Computed values

Crystal & Space group & System & Functional & Remark & Result & experiment \\
\hline
Ag$_{4}$ScMg$_{3}$ & P4/mmm & - & SOGGA & - & min. optical phonon freq. at Γ (imag. as negative) 46.86 cm-1 & - \\
InMnV & I4mm & - & LDA & - & min. optical phonon freq. at Γ (imag. as negative) 155.2 cm-1 & - \\
VNb$_{2}$CN$_{2}$ & Cm & - & PET-OMat-S (machine-learned potential) & - & min. optical phonon freq. at Γ (imag. as negative) 215.2 cm-1 & - \\
SnNi$_{4}$SiO$_{8}$ & F$\bar{4}$3m & under 8 GPa & rigid-ion Morse (force field) & - & min. optical phonon freq. at Γ (imag. as negative) 146.9 cm-1 & - \\
Zn$_{2}$Ni$_{3}$CoSc$_{6}$ & I4mm & (001) biaxial strain, ε = +0.8% & GGA-PBEsol & - & min. optical phonon freq. at Γ (imag. as negative) 76.17 cm-1 & - \\
AlGa$_{2}$Te$_{3}$ & C2/m & under uniaxial strain of +1.2% in the [010] direction & r2SCAN+D3(BJ) & - & min. optical phonon freq. at Γ (imag. as negative) 42.04 cm-1 & - \\
PbSn$_{3}$Mo$_{2}$ & Fmm2 & - & HSE & - & min. optical phonon freq. at Γ (imag. as negative) 87.56 cm-1 & - \\
Ba3GeO5 & P-43m & - & r²SCAN & - & min. optical phonon freq. at Γ (imag. as negative) 46.74 cm-1; mean high-frequency relative permittivity 3.428; long-wavelength index of refraction (isotropic average) 1.851; optical birefringence (extraordinary minus ordinary) 0.000 & Ba3GeO5 (tetragonal): refractive index 1.91 (at 589 nm, greatest principal value) \\
Fe4Co5 & I4/mmm & on the lattice of Fe4Pd5 & EAM (force field) & - & min. optical phonon freq. at Γ (imag. as negative) 112.9 cm-1 & - \\
MgZnSSe & R3m & at 1.5 GPa & GGA-PBEsol & - & min. optical phonon freq. at Γ (imag. as negative) 36.31 cm-1; mean high-frequency relative permittivity 5.559; long-wavelength index of refraction (isotropic average) 2.358; optical birefringence (extraordinary minus ordinary) -0.051 & - \\
lithium peroxide & P4$_{2}$/mnm & - & GGA-PBEsol & doubtful: two programs disagree under PBEsol & min. optical phonon freq. at Γ (imag. as negative) 115.5 cm-1 & - \\
Cd$_{2}$GeSiN$_{4}$ & I$\bar{4}$ & cell parameters taken from Zn$_{2}$GeSiN$_{4}$ & GGA-PBEsol & - & min. optical phonon freq. at Γ (imag. as negative) 103.4 cm-1; mean high-frequency relative permittivity 5.747; long-wavelength index of refraction (isotropic average) 2.397; optical birefringence (extraordinary minus ordinary) -0.030 & - \\
Ga$_{2}$Pd$_{2}$SrBa & P$\bar{3}$m1 & - & HSE & - & min. optical phonon freq. at Γ (imag. as negative) 54.77 cm-1 & - \\
GaBr$_{2}$I & P$\bar{1}$ & under 4 GPa & rVV10 & - & min. optical phonon freq. at Γ (imag. as negative) 41.04 cm-1 & - \\
wurtzite SiGe & P6$_{3}$mc & shear strain of +1.2% between the [11$\bar{2}$0] and [0001] directions & Tersoff (force field) & - & min. optical phonon freq. at Γ (imag. as negative) 125.9 cm-1 & - \\
InCuSr$_{2}$O$_{3}$S & P4/nmm & (001) biaxial strain, ε = +0.8% & r²SCAN & - & min. optical phonon freq. at Γ (imag. as negative) -49.49 cm-1 & - \\
SnSb2Te4 & R-3m & - & LDA & - & min. optical phonon freq. at Γ (imag. as negative) 38.57 cm-1 & - \\
B2 cobalt aluminide & - & shear strain of +3.6% between the [110] and [001] directions & GGA-PBEsol & - & min. optical phonon freq. at Γ (imag. as negative) 314.5 cm-1 & - \\
monoclinic V$_{6}$C$_{5}$ & C2/m & - & PET-OMAD-S (machine-learned potential) & - & min. optical phonon freq. at Γ (imag. as negative) 257.9 cm-1 & - \\
C40 chromium disilicide & - & (0001) biaxial strain, ε = -1% & r²SCAN & - & min. optical phonon freq. at Γ (imag. as negative) 211.6 cm-1 & - \\
HfBi2 & P4/nmm & - & GGA-PBEsol & - & min. optical phonon freq. at Γ (imag. as negative) 48.18 cm-1 & - \\
ZrTa2Ge2Si4 & C222 & - & GGA-PBEsol & - & min. optical phonon freq. at Γ (imag. as negative) 91.73 cm-1; electron-phonon coupling strength λ 0.241; electron MFP at 300 K 16.40 nm & - \\
Nb6MoW3 & Amm2 & - & HSE & - & min. optical phonon freq. at Γ (imag. as negative) 68.79 cm-1 & - \\
NiTaSi & F$\bar{4}$3m & (001) biaxial strain, ε = -1% & HSE & - & min. optical phonon freq. at Γ (imag. as negative) 237.7 cm-1 & - \\
IrAl5 & Pmmm & +0.8% biaxial strain in the (010) plane & r²SCAN & - & min. optical phonon freq. at Γ (imag. as negative) 115.0 cm-1 & - \\
Ti3MoSi2 & Fmm2 & +2% uniaxial strain along [010] & HSE & - & min. optical phonon freq. at Γ (imag. as negative) 166.9 cm-1 & - \\
B$_{6}$P$_{2}$AsSb$_{3}$ & P3m1 & (10$\bar{1}$0) biaxial strain, ε = -2.4% & optPBE-vdW & - & min. optical phonon freq. at Γ (imag. as negative) 62.27 cm-1 & - \\
Ti3Ga5 & Pmmm & - & r²SCAN & - & min. optical phonon freq. at Γ (imag. as negative) 107.0 cm-1 & - \\
Mg$_{3}$CaH$_{4}$N$_{4}$ & P2 & - & MACE-MPA-0 (machine-learned potential) & - & min. optical phonon freq. at Γ (imag. as negative) 172.4 cm-1 & - \\
CsSrBiBr6 & P312 & - & GGA-PBEsol & - & min. optical phonon freq. at Γ (imag. as negative) 12.25 cm-1; mean high-frequency relative permittivity 3.120; long-wavelength index of refraction (isotropic average) 1.766; optical birefringence (extraordinary minus ordinary) -0.105 & - \\
GeSSe & I2$_{1}$2$_{1}$2$_{1}$ & - & PET-OMAD-S (machine-learned potential) & - & min. optical phonon freq. at Γ (imag. as negative) 47.66 cm-1 & - \\
Li$_{2}$GeSSe$_{2}$ & Cmc2$_{1}$ & - & PET-OMat-S (machine-learned potential) & - & min. optical phonon freq. at Γ (imag. as negative) 48.29 cm-1 & - \\